DFT results

Crystal & Symmetry & System & Functional & Remark & Result \\
\hline
ordered W₀.₅Mo₀.₅Se₂ & P3̄m1 & phosphorus-on-selenium substitution (site 1 of 4), 1 in 24 & PBE+D3(BJ) & - & lattice constant a 3.280 Å; lattice constant c 25.29 Å; mean distance from the doped site to its 3 nearest neighbours 2.413 Å; change in volume per atom -0.835 % \\
Ba3SrF4Cl4 & I4mm & - & PBE+D3(BJ) & doubtful: it includes the strain energy of another functional's geometry & energy of mixing from BaFCl and SrFCl in the P4/nmm structure 8.403 meV/atom \\
BiAs (bismuth arsenide) & R3m & (112̄0) slab, 8.4 Å film & PBEsol & - & electron affinity 4.42 eV \\
Sr2ZrTiO6 & I4/m & (100) surface, 11.2 Å film & PBEsol & - & surface energy 1.10 J/m2 \\